Computed values

Compound; System; Functional; Remark; Arrhenius desorption activation energy of the intact molecule at 250 °C [eV]; lg(k_des/s⁻¹), molecular desorption, T = 150 °C; lg(k_des/s⁻¹), molecular desorption, T = 250 °C
amorphous Ta2O5 with 4.7 OH per 100 Å² of surface; "tetrakis(dimethylamido)hafnium adsorbed on a full inhibitor layer of acetic acid (bound by AcOH + OH* → C2H3O2* + H2O; 3.9 per nm²), less one molecule per cell,, supercell area of 1.27 nm²"; transition-state theory on HSE06-D3(BJ)//r²SCAN+rVV10; "not checked against measurements; one patch of a glass that a learned potential made; the slab has a lower form; with estimated vibrations"; 1.24; 9.0; 11.8